Simulation summary

compound; symmetry; method; result; experiment
SrAu3Bi3 intermetallic; P6_3/m; r²SCAN+rVV10; average interband ε₂ between 800 and 2500 nm 43; -
Ba3SrAs2N; Immm; r²SCAN+rVV10; "shortest Ba–N bond length 2.47 Å; shortest Sr–N bond length 2.56 Å; shortest Ba–As bond length 3.34 Å"; -
Sr2LaSbO6; P2_1/c; r2SCAN meta-GGA; "elastic shear modulus 58.5 GPa; elastic modulus 153 GPa; transverse contraction ratio 0.30; ρ_calc 5.85 g/cm^3; hydrostatic bulk modulus 130 GPa; AU 0.37"; Sr2LaSbO6 (cubic, Fm-3m): density = 5.91 g/cm³
Mg4Ag2Zn2Ga; P-1; r2SCAN meta-GGA; volume per atom 18.1 Å3/atom; -
YSbAs2; Pm; r²SCAN+rVV10; "elastic shear modulus 35.8 GPa; elastic modulus 89.8 GPa; transverse contraction ratio 0.25; ρ_calc 5.90 g/cm^3; hydrostatic bulk modulus 60.6 GPa; AU 2.2"; -
aluminum oxide (Al2O3); Pm; r2SCAN meta-GGA; "3p orbital population per Al atom (occupied states) 0.7; normalized first moment of the occupied Al 3p projected density of states about the VBM -3.60 eV; 2p orbital population per O atom (occupied states) 5.2; normalized first moment of the occupied O 2p projected density of states about the VBM -2.60 eV"; -
Ba2PtGa5 intermetallic; Cmcm; r2SCAN meta-GGA; "reflectance at a wavelength of 450 nm 53 %; reflectance at a wavelength of 550 nm 51 %; reflectance at a wavelength of 633 nm 54 %; reflectance at a wavelength of 650 nm 55 %"; -
strontium calcium lanthanum telluride (SrCaLa2Te4); P2/m; r²SCAN+rVV10; "unscreened Drude plasma frequency ħω_p 3.52 eV; lowest bare plasma energy over all polarisations 3.04 eV; energy of the lowest plasmon mode 1.32 eV; optical transparency window width ΔE above the plasmon 0.00 eV; solar absorptance at zero transmittance 68 %; light transmittance τv of a 10 nm layer 82 %"; -